First-principles data

When a Ga atom (bonded to 5 O; to 4 O without the defect; 2.72 Å from the defect) at interstitial H (charge +1; as a hydroxyl; nearest metals Ga at 2.4 Å, Ga at 2.7 Å, Ga at 2.7 Å, Ga at 3.4 Å and In at 3.5 Å) in non-crystalline In–Ga–Zn oxide with [In]:[Ga]:[Zn] = 2:3:1 is calculated with DFT (r2SCAN) (remark: such values missed their lab check; a learned potential made the glass), the ⁷¹Ga NMR quadrupolar coupling parameter C_Q is 24.2 MHz and the EFG asymmetry parameter η is 0.23.
We ran LAK on r2SCAN geometries on a Ga atom (with a share of the trapped electrons; neighbours O at 1.87, 1.92 and 2.12 Å; nearest metal Ga at 2.59 Å; 4.32 Å from the defect) at interstitial H (charge -1; as a hydroxyl; nearest metals Zn at 2.2 Å, Zn at 2.4 Å, Ga at 2.5 Å, Ga at 3.0 Å and Ga at 3.0 Å) in amorphous Ga-Zn-O with Ga:Zn = 1:1 (remark: such values missed their lab check; a learned potential made the glass; metals trap two of the electrons; includes a lasting rearrangement of the glass) and found that its ⁷¹Ga NMR quadrupolar coupling parameter C_Q is -34.8 MHz and its EFG asymmetry parameter η is 0.86.
We ran DFT (r2SCAN) on a Ga atom (bonded to 4 O; to 5 O without the defect; 1.95 Å from the defect) at an O vacancy (charge +2; the missing O was bonded to 3 Ga and 1 Zn; nearest metals Ga at 1.9 Å, Ga at 2.3 Å, Zn at 2.5 Å, Ga at 2.8 Å and Ga at 3.0 Å) in amorphous Ga-Zn-O with Ga:Zn = 5:1 (remark: such values missed their lab check; a learned potential made the glass; includes a lasting rearrangement of the glass) and found that its ⁷¹Ga NMR quadrupolar coupling parameter C_Q is 13.1 MHz and its EFG asymmetry parameter η is 0.49.
When a Ga atom (bonded to 4 O at 1.87 to 1.94 Å) in amorphous Ga-Zn-O with Ga:Zn = 2:1 (pristine, quenched model 6) is calculated with LAK on r2SCAN geometries (remark: such values missed their lab check; a learned potential made the glass), the ⁷¹Ga NMR quadrupolar coupling parameter C_Q is 30.0 MHz.
When a Ga atom (bonded to 4 O; 3.82 Å from the defect) at an O vacancy with one H 3.6 Å away (charge -1; as H on metal; the missing O was bonded to 1 Ga and 3 Zn; the metals nearest to the vacant site are Zn at 1.2 Å, Ga at 1.6 Å, Zn at 2.4 Å, Ga at 3.0 Å and Ga at 3.5 Å) in non-crystalline In–Ga–Zn oxide with [In]:[Ga]:[Zn] = 1:3:2 is calculated with LAK on r2SCAN geometries (remark: such values missed their lab check; a learned potential made the glass; metals trap two of the electrons, and in HSE06 such forms are almost never as stable as charge +1; the sign means little, as η is near 1), the ⁷¹Ga NMR quadrupolar coupling parameter C_Q is -14.2 MHz.
We ran LAK on r2SCAN geometries on a Ga atom (neighbours O at 1.81, 1.85 and 1.86 Å; H at 1.62 Å; nearest metal Ga at 2.95 Å; 1.62 Å from the defect) at an O vacancy holding two H (charge 0; as two H on metals; the missing O was bonded to 3 Ga and 1 Zn; nearest metals Ga at 1.7 Å, Ga at 2.0 Å, Ga at 2.4 Å, Zn at 2.7 Å and Ga at 3.5 Å) in non-crystalline In–Ga–Zn oxide with [In]:[Ga]:[Zn] = 1:4:1 (remark: such values missed their lab check; a learned potential made the glass) and found that its ⁷¹Ga NMR quadrupolar coupling parameter C_Q is -17.0 MHz and its EFG asymmetry parameter η is 0.69.
We ran DFT (r2SCAN) on a Ga atom (with a share of the trapped electrons; neighbours O at 1.87, 1.88 and 1.88 Å; nearest metal Ga at 2.40 Å; 2.48 Å from the defect) at an O vacancy holding one H (charge -1; as H on metal; the missing O was bonded to 1 In and 2 Ga; nearest metals Ga at 1.7 Å, Ga at 2.1 Å, Ga at 2.5 Å, In at 3.2 Å and In at 3.4 Å) in non-crystalline In–Ga–Zn oxide with [In]:[Ga]:[Zn] = 1:2:1 (remark: such values missed their lab check; a learned potential made the glass; metals trap two of the electrons, and in HSE06 such forms are almost never as stable as charge +1; includes a lasting rearrangement of the glass) and found that its ⁷¹Ga NMR quadrupolar coupling parameter C_Q is -14.7 MHz and its EFG asymmetry parameter η is 0.68.
When a Ga atom (bonded to 5 O; 3.90 Å from the defect) at an O vacancy with two H 3.5 and 4.1 Å away (charge 0; as two H on metals; the missing O was bonded to 1 In and 2 Ga; the metals nearest to the vacant site are Ga at 2.0 Å, In at 2.0 Å, Ga at 2.3 Å, In at 3.0 Å and In at 3.5 Å) in amorphous In-Ga-O with In:Ga = 1:2 is calculated with HSE06 on r2SCAN geometries (remark: such values missed their lab check; a learned potential made the glass), the ⁷¹Ga NMR quadrupolar coupling parameter C_Q is -18.0 MHz.
When a Ga atom (bonded to 5 O; to 4 O without the defect; 2.54 Å from the defect) at interstitial H (charge -1; as a hydroxyl; nearest metals Ga at 2.3 Å, Ga at 2.5 Å, Ga at 2.6 Å, Ga at 2.7 Å and Ga at 2.9 Å) in amorphous In-Ga-O with In:Ga = 1:5 is calculated with DFT (r2SCAN) (remark: such values missed their lab check; a learned potential made the glass; metals trap two of the electrons, and in HSE06 such forms are almost never as stable as charge +1; includes a lasting rearrangement of the glass), the ⁷¹Ga NMR quadrupolar coupling parameter C_Q is 15.7 MHz and the EFG asymmetry parameter η is 0.57.
When a Ga atom (bonded to 4 O; 3.23 Å from the defect) at an O vacancy holding one H (charge +1; as H on metal; the missing O was bonded to 1 In, 1 Ga and 1 Zn; nearest metals Ga at 1.7 Å, In at 2.0 Å, Zn at 3.2 Å, Ga at 3.2 Å and In at 3.7 Å) in non-crystalline In–Ga–Zn oxide with [In]:[Ga]:[Zn] = 3:2:1 is calculated with LAK on r2SCAN geometries (remark: such values missed their lab check; a learned potential made the glass; includes a lasting rearrangement of the glass), the ⁷¹Ga NMR quadrupolar coupling parameter C_Q is 16.8 MHz.
We ran HSE06 on r2SCAN geometries on a Ga atom (bonded to 4 O; 2.77 Å from the defect) at interstitial H (charge -1; as H on metal; nearest metals Ga at 1.5 Å, Ga at 2.7 Å, Ga at 2.8 Å, Ga at 3.2 Å and Zn at 3.3 Å) in amorphous InGaZnO4 of low density (5.53 g/cm³) (remark: such values missed their lab check; a learned potential made the glass; usually not the lowest form at this charge; includes a lasting rearrangement of the glass) and found that its ⁷¹Ga NMR quadrupolar coupling parameter C_Q is 17.8 MHz.
When a Ga atom (bonded to 5 O; 3.61 Å from the defect) at an O vacancy (charge 0; the missing O was bonded to 3 In; nearest metals In at 1.7 Å, In at 2.1 Å, In at 2.5 Å, In at 3.1 Å and In at 3.1 Å) in non-crystalline In–Ga–Zn oxide with [In]:[Ga]:[Zn] = 4:1:1 is calculated with HSE06 on r2SCAN geometries (remark: such values missed their lab check; a learned potential made the glass; it may ionize in a larger cell), the ⁷¹Ga NMR quadrupolar coupling parameter C_Q is -17.2 MHz.
When a Ga atom (bonded to 4 O; 3.50 Å from the defect) at an O vacancy (charge +2; the missing O was bonded to 1 Ga and 3 Zn; nearest metals Zn at 2.0 Å, Zn at 2.1 Å, Zn at 2.1 Å, Ga at 2.5 Å and Zn at 3.2 Å) in non-crystalline In–Ga–Zn oxide with [In]:[Ga]:[Zn] = 1:3:6 is calculated with HSE06 on r2SCAN geometries (remark: such values missed their lab check; a learned potential made the glass), the ⁷¹Ga NMR quadrupolar coupling parameter C_Q is 13.7 MHz.
When a Ga atom (bonded to 5 O at 1.88 to 2.11 Å) in non-crystalline In–Ga–Zn oxide with [In]:[Ga]:[Zn] = 2:1:3 (pristine, quenched model 3) is calculated with LAK on r2SCAN geometries (remark: such values missed their lab check; a learned potential made the glass), the ⁷¹Ga NMR quadrupolar coupling parameter C_Q is -5.8 MHz.
We ran r2SCAN with semicore states on a Ga atom (bonded to 4 O at 1.82 to 1.86 Å) (the lower in coupling of 2 such) in amorphous Ga<sub>2</sub>O<sub>3</sub> (pristine, quenched model 6) (remark: such values missed their lab check; a learned potential made the glass) and found that its ⁷¹Ga NMR quadrupolar coupling parameter C_Q is -13.2 MHz.
When a Ga atom (bonded to 5 O at 1.88 to 2.10 Å) (the higher in coupling of 2 such) in non-crystalline In–Ga–Zn oxide with [In]:[Ga]:[Zn] = 2:1:1 (pristine, quenched model 8) is calculated with LAK on r2SCAN geometries (remark: such values missed their lab check; a learned potential made the glass), the ⁷¹Ga NMR quadrupolar coupling parameter C_Q is -16.7 MHz.
We ran LAK on r2SCAN geometries on a Ga atom (bonded to 4 O; 3.62 Å from the defect) at an O vacancy (charge +2; the missing O was bonded to 2 Ga and 1 Zn; nearest metals Ga at 1.9 Å, Zn at 2.2 Å, Zn at 3.3 Å, Zn at 3.5 Å and Zn at 3.5 Å) in amorphous Ga-Zn-O with Ga:Zn = 1:5 (remark: such values missed their lab check; a learned potential made the glass; includes a lasting rearrangement of the glass) and found that its ⁷¹Ga NMR quadrupolar coupling parameter C_Q is 18.4 MHz.
We ran DFT (r2SCAN) on a Ga atom (bonded to 4 O; 2.38 Å from the defect) at interstitial H (charge +1; as a hydroxyl; nearest metals Ga at 2.4 Å, Zn at 2.5 Å, Zn at 2.5 Å, Zn at 2.7 Å and Zn at 2.7 Å) in amorphous Ga-Zn oxide (Ga:Zn = 1:2) (remark: such values missed their lab check; a learned potential made the glass; includes a lasting rearrangement of the glass) and found that its ⁷¹Ga NMR quadrupolar coupling parameter C_Q is 14.1 MHz and its EFG asymmetry parameter η is 0.24.
We ran DFT (r2SCAN) on a Ga atom (bonded to 4 O; 2.57 Å from the defect) at interstitial H (charge -1; as H on metal; nearest metals Ga at 1.5 Å, Ga at 2.6 Å, Ga at 2.9 Å, In at 2.9 Å and Ga at 3.0 Å) in amorphous In-Ga-O with In:Ga = 1:1 (remark: such values missed their lab check; a learned potential made the glass; usually not the lowest form at this charge; includes a lasting rearrangement of the glass) and found that its ⁷¹Ga NMR quadrupolar coupling parameter C_Q is 35.1 MHz and its EFG asymmetry parameter η is 0.21.